Computed values

## Ti₃Si₄C₇ (R3m), aluminum substitutional on silicon (Al_Si) (site 4 of 4), 8.33% Al substitution
HSE06 results
calculated largest eigenvalue gap in the neighborhood of the Fermi level: 1.064 eV
calculated HOMO-LUMO energy gap ΔE_HL: 0.000 eV

## (001)-oriented bct Sn surface (I4/mmm), 6.7-Å-thick slab
optB86b-vdW results
remark: doubtful
work function Φ: 4.1 eV
measured: Sn (phase not stated): work function = 4.4 eV (value at 0 K)

## WReSSe3 (Pmn21), sheet, 1 layer
rVV10 results
remark: doubtful: the cells may differ in a second way, such as a distortion that only some of them made, so their differences needn't come from the stated change
work function Φ: 4.5 eV

## Al₄P₃As (P-4m2), tin substitutional on aluminum (Sn_Al) (next to 4 P), 1 in every 16 substituted
r²SCAN results
remark: doubtful
ΔE_sub: 2.3 eV

## CuSnSb2 (I-42d), (110) surface, 6.5 Å film
r²SCAN+SOC results
remark: doubtful
density of states N(E) averaged over approximately E_F ± 0.2 eV: 0.571 states/eV per atom

## NaLiNb2Se4 (P-3m1), (10-10) surface, 6.1 Å film
HSE06 results
calculated band gap E_g: 0.5 eV

## YNbO₄ (P2/c)
GGA-PBEsol results
remark: without LO-TO splitting
maximum zone-center phonon frequency (no LO-TO splitting): 797 cm-1
measured: YNbO4 (M fergusonite (monoclinic), C2/c): highest zone-centre phonon = 815 cm⁻¹ (powder, Raman-active modes only, Raman spectroscopy)

## Y₃Sc₃In₂N₈ (P2/m), neutral nitrogen-site vacancy (V_N) (next to 1 In, 2 Sc and 3 Y), 32 atoms per supercell, pure elements as reference
r²SCAN results
defect formation enthalpy ΔH_f: 3.6 eV